amorphous InGaZnO4, O atom (bonded to 1 In, 1 Ga and 2 Zn at 1.85 to 2.25 Å), defect-free, quenched sample 5 | HSE06 on r²SCAN geometries (remark: such values missed their lab check; a learned potential made the glass) | ¹⁷O quadrupole coupling constant (C_Q): -2.57 MHz